First-principles data

TaCr2BC [Pmc21]
functional: MACE-MPA-0 (machine-learned potential)
remark: without LO-TO splitting
maximum zone-center phonon frequency (no LO-TO splitting): 579 1/cm